Computed values

crystal	space group	theory	result
orthorhombic Rh4FeMg3	Pmmm	r²SCAN	average Mg Bader charge 1.59 e; average Fe Bader charge 0.64 e; average Rh Bader charge -1.35 e
orthorhombic Zn6Ni6Y	Immm	r²SCAN	average Y Bader charge 1.71 e; average Ni Bader charge -0.37 e; average Zn Bader charge 0.09 e
orthorhombic Au4CdK2S4	Ibam	r²SCAN	average K Bader charge 0.84 e; average Cd Bader charge 0.94 e; average Au Bader charge 0.04 e; average S Bader charge -0.69 e
CsMnMo2O8	C2/m	r2SCAN+U	average Cs Bader charge 0.92 e; average Mn Bader charge 1.95 e; average Mo Bader charge 2.75 e; average O Bader charge -1.05 e